{"formula": "orthorhombic Sn2SbTe4", "sg": "Fdd2", "xc": "DFT-PBEsol", "N(E) within ~0.4 eV of E_F [states/eV per atom]": 0.376}
{"formula": "monoclinic Pb3SSeTe", "sg": "C2/m", "case": "(100) face, slab thickness = 19.5 Å", "xc": "hybrid DFT (HSE06)", "surface energy [J/m²]": 0.3}
{"formula": "monoclinic Ba3Pt7Sn2", "sg": "C2/m", "case": "neutral carbon interstitial defect, 36-atom cell, chemical potentials of the pure elements", "xc": "DFT-PBEsol", "energy of formation [eV]": 1.7}
{"formula": "orthorhombic Ba2SrO3", "sg": "Immm", "xc": "TASK", "computed largest E_g near the Fermi energy [eV]": 3.602, "computed occupied-unoccupied gap [eV]": 3.602}
{"formula": "tetragonal Pt3Cu2Al3", "sg": "P4mm", "case": "neutral copper antisite on the aluminum site (next to 6 Al, 4 Cu and 2 Pt), 32-atom supercell", "xc": "optB88-vdW", "N(E) within ~0.4 eV of E_F [states/eV per atom]": 0.360}
{"formula": "Cd3Hg5Te8", "sg": "Cm", "case": "neutral Te vacancy (site 5 of 8), 32-atom cell, from the pure elements", "xc": "DFT (r2SCAN)", "energy of formation [eV]": 1.8}
{"formula": "dhcp FeH", "sg": "P63/mmc", "case": "(11-20) surface, 6.5 Å film", "xc": "DFT-PBEsol", "surface energy [J/m²]": 2.4}
{"formula": "V4AlC2P", "sg": "P-6m2", "case": "Si substituting for C, 1 in 8", "xc": "DFT-PBEsol", "N(E) within ~0.4 eV of E_F [states/eV per atom]": 0.535}
{"formula": "orthorhombic CaLa3Se4", "sg": "Cmmm", "case": "phosphorus dopant on a selenium site (next to 2 Ca and 4 La), substituted fraction x = 1/16", "xc": "DFT (LDA)", "remark": "doubtful: it includes the strain energy of another functional's geometry", "energy of substitution [eV]": 0.7}
{"formula": "tetragonal Sr4CaCdPNBi2", "sg": "P4mm", "xc": "DFT (LDA)", "volume per atom [Å³ per atom]": 28}
{"formula": "Ba2MnB2O6", "sg": "C2/m", "case": "(010) surface, 8.0 Å film", "xc": "hybrid DFT (HSE06)", "remark": "not the ground state", "IP [eV]": 5.3}
{"formula": "CoAu2Cu3Sn6", "sg": "P3m1", "case": "neutral Sn vacancy (site 3 of 6), 36-atom cell", "xc": "hybrid DFT (HSE06)", "N(E) within ~0.4 eV of E_F [states/eV per atom]": 0.339}
{"formula": "Zn2CrAl3O8", "sg": "R-3m", "case": "neutral Al-on-Zn antisite, 28-atom cell, from the pure elements", "xc": "DFT (LDA)", "remark": "doubtful: it includes the strain energy of another functional's geometry", "energy of formation [eV]": -1.1}
{"formula": "CsRbLa2O4", "sg": "P-6m2", "case": "neutral Rb-on-Cs antisite, 32-atom cell, from the pure elements", "xc": "MACE-MPA-0 (machine-learned potential)", "energy of formation [eV]": -0.1}
{"formula": "monoclinic MgZn5O6", "sg": "C2/m", "case": "(100) face, slab thickness = 6.4 Å", "xc": "hybrid DFT (HSE06)", "computed lowest direct bandgap [eV]": 2.531}
{"formula": "rhombohedral Ta3W3Mo", "sg": "R3m", "case": "(11-20) face, slab thickness = 11.3 Å", "xc": "DFT (r2SCAN)", "surface energy [J/m²]": 3.0}
{"formula": "tetragonal Ti3Cu", "sg": "P4/mmm", "case": "(110) face, slab thickness = 6.1 Å", "xc": "DFT (r2SCAN)", "average distance from each atom to its closest neighbor [angstrom]": 2.639, "extent of the slab's atomic coordinates along the surface normal [angstrom]": 4.003, "closest atom–atom distance [angstrom]": 2.550}
{"formula": "BaLaAl2O6", "sg": "Fm-3m", "case": "neutral La vacancy, 40-atom cell", "xc": "DFT (r2SCAN)", "mean radial shift ⟨Δr⟩ of the defect's first neighbours (negative if inward) [angstrom]": 0.112, "maximum displacement of a host atom from its unrelaxed position [angstrom]": 0.112}
{"formula": "monoclinic PdAuBi4", "sg": "P2_1/c", "case": "(010) face, slab thickness = 3.4 Å", "xc": "PET-OMat-S (machine-learned potential)", "surface energy [J/m²]": 0.4}
{"formula": "hexagonal TaSnSe2", "sg": "P6_3/mmc", "xc": "DFT-PBEsol", "bulk elastic modulus [GPa]": 69}
{"formula": "tetragonal La2Ir4AsP3", "sg": "P-4m2", "case": "lead dopant on an arsenic site, substituted fraction x = 1/4", "xc": "DFT (r2SCAN)", "energy of substitution [eV]": 3.0}
{"formula": "Ga5SiP2As3Sb", "sg": "P1", "case": "close pair", "xc": "DFT (r2SCAN)", "computed largest E_g near the Fermi energy [eV]": 0.399, "computed occupied-unoccupied gap [eV]": 0.000}
{"formula": "orthorhombic YWN2", "sg": "Pnma", "xc": "MACE-MPA-0 (machine-learned potential)", "bulk elastic modulus [GPa]": 223}
{"formula": "SrIn5", "sg": "P6/mmm", "case": "neutral Sr-on-In antisite (14-fold site), 36-atom cell", "xc": "DFT (r2SCAN)", "mean radial shift ⟨Δr⟩ of the defect's first neighbours (negative if inward) [angstrom]": 0.051, "maximum displacement of a host atom from its unrelaxed position [angstrom]": 0.120}